MgZn2Te3 [Cc] (temperature: 300) was studied in Boltzmann equation in PET-MAD, on a structure that the potential relaxed and DFT didn't, where its fraction of the scattering of heat-carrying phonons arising from four-phonon (4ph) processes at room temperature in a Boltzmann transport calculation with a machine learning interatomic potential (MLIP) equals 22.0 %, its MFP below which phonons contribute 50% of κ_lat at room temperature (ML potential, BTE) equals 411.7 nm, its κ_lat (a axis, 300 K, MLIP-BTE) equals 16.09 W m⁻¹ K⁻¹, its b-axis lattice thermal conductivity at room temperature (machine-learned interatomic potential, phonon BTE) equals 13.13 W m⁻¹ K⁻¹ and its lattice contribution to the c-axis thermal conductivity at room temperature from Boltzmann transport theory with a machine learning potential (MLP) equals 16.58 W m⁻¹ K⁻¹.